SrCaRh4Sn4 (Cmmm); GGA-PBEsol; energy of formation -0.60 eV/atom
Sn2TiO4 (P-3m1, trigonal); r²SCAN; energy of formation -1.84 eV/atom
Pb4SnS3Se2 (Imm2, orthorhombic); LAK (remark: doubtful: it includes the strain energy of another functional's geometry); energy of formation -0.62 eV/atom
CdZr2Al (P4/mmm, tetragonal); HSE (remark: doubtful: it includes the strain energy of another functional's geometry); energy of formation -0.35 eV/atom
KAlTe2 (C2/c, monoclinic); GGA-PBEsol; energy of formation -0.74 eV/atom
calcium magnesium silicide (CaMgSi) (P4/nmm, tetragonal); PET-OMAD-S (machine-learned potential); energy of formation -0.44 eV/atom
CuHg2GaS4 (I-42m, tetragonal); MS1; energy of formation -0.32 eV/atom
RuNi2AgAl4 (P4/mmm, tetragonal); HSE; energy of formation -0.55 eV/atom
ZnYScAl (F-43m, cubic); HSE; energy of formation -0.45 eV/atom
Ga2AlBN4 (P-42m); PET-OMat-S (machine-learned potential); energy of formation -0.73 eV/atom
CGe13 (I-4m2, tetragonal); PET-OMat-S (machine-learned potential); energy of formation 0.19 eV/atom
NaLiO (F-43m, cubic); MACE-MPA-0+D3(BJ) (machine-learned potential); energy of formation -1.60 eV/atom
K2SrOsO6 (Fm-3m, cubic); r2SCAN+D3(BJ); energy of formation -1.87 eV/atom
NbRu (Cmcm, orthorhombic); HSE (remark: doubtful: it includes the strain energy of another functional's geometry); energy of formation -0.32 eV/atom
Li2YLuS4 (I-4m2, tetragonal); GGA-PBEsol; energy of formation -1.89 eV/atom
Sc2AgSn (Fm-3m, cubic); SCAN (remark: doubtful: it includes the strain energy of another functional's geometry); energy of formation -0.58 eV/atom